Simulation summary

compound; symmetry; method; result
LiSrFe4P4; P4/mmm; DFT-PBEsol; "density 5.21 g/cm³; states at Fermi level 0.52 per eV per atom"
LiBiS2; C2/m; r2SCAN+rVV10; "density 5.45 g/cm³; energy above competing phases 8 meV/atom; cohesive energy 3.44 eV/atom"